| Compound | Symmetry | System | Theory | Remark | Result |
|---|---|---|---|---|---|
| GaF3(01-12) at its fivefold site | - | ligand transfer F* + SOCl2 → Cl* + SOFCl, which hands Cl to a top Ga atom (originally bonded to 5 F), 2.01 nm² cell | r2SCAN+rVV10 | not checked against measurements; the ligand ends on another atom | reaction energy from the most stable bound state found to the separated products 1.34 eV |
| CH3CH2O on Mo(110) precovered with 1.7 ethylbenzene molecules per nm² | - | 1.75 nm² cell, PhEt: ethylbenzene | optB88-vdW//rev-vdW-DF2 | the same calculation in rev-vdW-DF2 missed its lab check on clean surfaces; the search may have missed a lower arrangement of the layer; the clean surface's cell may differ in width | shift in adsorption energy vs. the clean surface (positive if weaker) 0.15 eV |
| As2Se3 with an amorphous structure | - | reaction Se-Se + HCl → Se-Cl + H-Se of one molecule with one Se-Se bond, averaged over 2 representative bonds | rev-vdW-DF2 on r2SCAN+rVV10 geometries | barely checked against measurements; a learned potential made the glass; probably about 0.2 eV too low, to judge by coupled cluster on molecules; many such bonds gave no path; at some sites a higher saddle may lie on the way | saddle-point energy (isolated molecule + pristine glass taken as zero) 0.96 eV; transition-state energy above the molecule's lowest state beside the bond 1.22 eV |
| •N≡Ga2Al dangling bond with an added F, near the interface of Si3N4 on polar-face Al0.25Ga0.75N | - | d = 1.1 Å into Al0.25Ga0.75N, interface 2: N-polar Al0.25Ga0.75N(000-1)/Si3N4 | hybrid DFT (HSE06) | one site in one model; the site was built around H, so may be tight; a lower structure may be missing; the passivant doesn't stay bonded at the defect; the defect moves or rebonds away from this site; not checked against measurements | binding energy of F relative to a free F atom (positive if bound), charge state -1 before and after binding 2.10 eV; F binding energy relative to the gas-phase atom (positive when bound, electron chemical potential at the Al0.25Ga0.75N CBM) 3.84 eV |
| the reaction HCOOH* → HCOO* + H* on Ir(211) precovered with 1.6 hfac per nm² | - | 1.82 nm² cell, hfac: hexafluoroacetylacetonate | harmonic transition-state theory on RPBE//rev-vdW-DF2 | - | log10(kf/s⁻¹) at 200 °C 10.7; log10(kf/s⁻¹) at 300 °C 11.1; log10(kf/s⁻¹) at 400 °C 11.3; lg(k_rev/s⁻¹) at 300 °C, site-normalised, unit coverages 4.1 |
| rutile germanium(IV) oxide | - | O-vacancy-assisted migration of O-site S, path: the lowest for long-range travel within one plane, charge +2 | hybrid DFT (HSE06) | a rival form or path lies close; not checked against measurements | migration volume (positive if pressure raises the barrier) 2.9 Å^3; dE_m/dε for in-plane biaxial strain, (001) plane (ε > 0 in tension) -49 meV/%; (∂Em/∂ε)_min over orientations, uniaxial stress along [100], tension positive -39 meV/%; (∂Em/∂ε)_max over orientations, uniaxial stress along [100], tension positive 12 meV/% |
| α-cristobalite SiO2(101) with 4.9 single silanols per nm² | - | reaction O-Si(NMe2)3* + H2O → O-Si(NMe2)2(OH)* + HNMe2 (co-reactant's ligand exchange; following O-H* + Si(NMe2)4 → O-Si(NMe2)3* + HNMe2; the grafted Si is bonded to one O of the surface), 1.63 nm² cell | HSE06-D3(BJ)//r2SCAN+rVV10 with a ωB97M-V cluster correction | r2SCAN+rVV10 missed its lab check on barriers | Ea (from the adsorbed state) 1.29 eV; ETS relative to the separated reactants 0.62 eV; activation barrier for the reverse reaction, starting from the adsorbed products 1.44 eV |
| gaseous ZnCl(hmds) | - | name: (bis(trimethylsilyl)amido)chlorozinc | G0W0@ωB97X-D3(BJ)//ωB97X-D3(BJ) | not checked against measurements | ionisation energy of occupied level 14, counted from the highest, degenerate levels grouped 15.1 eV; ionisation energy of occupied level 15, counted from the highest, degenerate levels grouped 16.3 eV; ionisation energy of occupied level 16, counted from the highest, degenerate levels grouped 17.7 eV; ionisation energy of occupied level 17, counted from the highest, degenerate levels grouped 17.8 eV; ionisation energy of occupied level 18, counted from the highest, degenerate levels grouped 22.1 eV; ionisation energy of occupied level 19, counted from the highest, degenerate levels grouped 22.7 eV |
| C-site vacancy in the interface region of Al2O3 on a 4H-SiC(0001) substrate | - | Al2O3 on C-face 4H-SiC(000-1), interface 2, 5.9 Å deep in the 4H-SiC, site with 4 Si neighbours | hybrid DFT (HSE06) | one site in one model | net spin moment, q = +2 0.00 μB; shortest Si···Si separation across the vacancy, charge state +2 3.19 Å |
| pentamolybdenum trisilicide (Mo5Si3) | I4/mcm | W5Si3 prototype, fully relaxed shear in the (110)[1-11] slip system | DFT (r2SCAN) | - | volume strain εV under 1.4% applied shear strain 0.0 %; volume strain εV under 3.5% applied shear strain 0.1 %; volume strain εV under 7% applied shear strain 0.3 %; volume strain εV under 10.5% applied shear strain 0.7 %; volume strain εV under 14% applied shear strain 1.2 %; volume strain εV under 17.5% applied shear strain 1.9 % |
| Cu substituted for Co at the Σ3 (112)[1-10] STGB in cubic fluorite-type CoSi2 | - | solute on the Co site 1.1 Å away from the interface plane, boundary area of 1.04 nm² per solute atom | DFT (r2SCAN) | not checked against measurements | energy of the segregated solute minus that of the solute on a substitutional site in bulk CoSi2 -0.20 eV |
| Re adatom on a free-standing 1T-HfSe2 monolayer with a nearest-neighbour Se divacancy across the layer, one vacancy in the top and one in the bottom face | - | - | HSE06+rVV10 on r2SCAN+rVV10 geometries | the same calculation in r2SCAN+rVV10 missed its lab check; may not be converged; the empty opening is metastable | E_ads at the most favorable site, referenced to the isolated atom, positive for binding 5.62 eV; saddle-point energy for permeation relative to the free atom -4.29 eV; energy of the lowest-energy site referenced to the adatom on the pristine sheet -2.24 eV; transition-state energy for passing through the sheet, relative to an adatom on the pristine sheet -0.91 eV |
| phosphorus ingress at the Al/Ir-terminated (110) face of IrAl | - | phosphorus at 2.0 atoms/nm², surface-to-subsurface, from the lowest-energy surface site to the lowest-energy site 2.15–4.3 Å deep | r2SCAN+rVV10 on rescaled rev-vdW-DF2 geometries | not checked against measurements; a whole plane shifted sideways, so it may depend on the slab's size; a lower route may have been missed; the saddle leads to a state with a displaced host atom | overall classical barrier height (ZPE excluded) 6.77 eV |
| In-Ga-Zn oxide (amorphous, 1:4:1 metal atomic ratio) | - | Zn atom (with a share of the trapped electrons; neighbours O at 1.96, 1.99 and 2.04 Å; nearest metal Ga at 2.39 Å; 4.61 Å from the defect) at an O vacancy holding one H (charge -1; as H on metal; the missing O was bonded to 1 In, 1 Ga and 2 Zn; nearest metals Zn at 1.9 Å, Zn at 2.0 Å, Ga at 2.2 Å, In at 2.2 Å and Ga at 3.4 Å) | HSE06 on r2SCAN geometries | such values missed their lab check; a learned potential made the glass; metals trap two of the electrons, and in HSE06 such forms are almost never as stable as charge +1; includes a lasting rearrangement of the glass | ⁶⁷Zn quadrupole coupling C_Q (eQV_zz/h) 12.4 MHz; asymmetry parameter η of the electric field gradient tensor 0.56 |
| aluminium nitride (AlN) | - | pair made of an Al vacancy and Y on the Al site, charge -1, spin 1, about Cs symmetry, nucleus: Al with 4 N at 1.87 to 1.89 Å, 1.88 Å from the atom with the most spin, mean of 2 alike | PBEsol on HSE06 geometries | - | spin density integrated over the atom's Voronoi cell 0.006 electrons |
| B diffusion along the Σ11 (113)[1-10] symmetric tilt grain boundary in bcc W | - | - | DFT (PBEsol) | the same calculation in r2SCAN missed its lab check | substitutional B energy relative to the most stable B site there 1.96 eV; relative stability of the B interstitial (energy above the lowest-energy B state there) 0.00 eV |